Simulation summary

| compound | system | method | remark | O K-edge XANES onset shift (same atom, with defect minus without) [eV] | O K-edge NEXAFS centroid shift referenced to the same atom without the defect [eV] |
|---|---|---|---|---|---|
| amorphous InGaZnO$_{4}$ quenched at 270 K/ps | O atom (neighbours Zn at 1.88 Å (which has 4 O), Zn at 1.92 Å (4 O), Zn at 1.98 Å (4 O), Zn at 2.14 Å (5 O); 3.51 Å from the defect) at an O vacancy (charge 0; the missing O was bonded to 1 In, 1 Ga and 2 Zn; nearest metals Zn at 1.7 Å, Zn at 1.7 Å, Ga at 1.7 Å, In at 2.4 Å and In at 3.4 Å) | r2SCAN with a full core hole | such values missed their lab check; a learned potential made the glass; includes a lasting rearrangement of the glass | -0.28 | 0.12 |